Calculated properties

hafnium carbodiimide (space group C2/m) by HSE06 -> calculated least direct gap 3.49 eV
Ca₃Zr₂TiO₉ (space group P3c1) by HSE06 -> calculated least direct gap 5.22 eV
Li₂CaMnF₆ (space group R3) by r2SCAN+U -> calculated least direct gap 4.73 eV
KH2AsO4 (space group Fdd2) by HSE06 -> calculated least direct gap 6.14 eV
Cs₂Mg(TeO₃)₂ (space group R-3m) by HSE06 -> calculated least direct gap 5.10 eV
Tl2CuNbSe4 (space group C2) by HSE06 -> calculated least direct gap 2.38 eV, density 6.15 g/cm³, energy above competing phases 18 meV/atom
Hg₂Ge₂O₅ (space group C2) by HSE06 -> calculated least direct gap 4.35 eV, density 5.89 g/cm³, energy above competing phases 8 meV/atom
Hg₂SCN (space group C2/m) by optB88-vdW -> calculated least direct gap 1.04 eV
stannous sulfate (space group P2₁/m) by HSE06 -> calculated least direct gap 5.38 eV
K₂SnI₂F₂ (space group I4/mmm) by HSE06 -> calculated least direct gap 2.95 eV
NbSe₂Br₂ (space group C2/m) by r2SCAN+rVV10 -> calculated least direct gap 1.11 eV
SO3 (space group P21/c) by HSE06 -> calculated least direct gap 7.59 eV
CsHBr₂ (space group Immm) by PBE0 -> calculated least direct gap 6.29 eV, density 3.02 g/cm³
GeAs₂S (space group Pmn2₁) by HSE06 -> calculated least direct gap 0.95 eV
Ba₂CdCl₆ (space group P-62m) by HSE06 -> calculated least direct gap 4.38 eV
Zn₂HfO(PO₄)₂ (space group I4cm) by HSE06 -> calculated least direct gap 4.87 eV, calculated band gap with spin-orbit coupling 4.81 eV
LiSrSb (space group P63/mmc) by HSE06 -> calculated least direct gap 1.80 eV
Cs₂NaPtH₅ (space group P4/mmm) by HSE06 -> calculated least direct gap 2.56 eV
RbCl5 (space group Cm) by HSE06 -> calculated least direct gap 3.64 eV
YCu2ScTe4 (space group P3m1) by HSE06+D3 -> calculated least direct gap 1.50 eV, density 6.20 g/cm³
SrCuScSe3 (space group Cmcm) by HSE06 -> calculated least direct gap 1.82 eV
zinc silicon arsenide (space group P-42c) by HSE06 -> calculated least direct gap 1.20 eV, density 4.67 g/cm³, energy above competing phases 27 meV/atom [measured: ZnSiAs2 (I-42d): smallest direct gap = 2.13 eV (300 K, A transition, electroreflectance); ZnSiAs2 (chalcopyrite, I-42d): density = 4.69 g/cm³ (pycnometric)]
Li₂Al₂SiS₆ (space group Fdd2) by HSE06 -> calculated least direct gap 4.75 eV
vanadium monoxide (space group Pmmn) by HSE06 -> calculated least direct gap 3.56 eV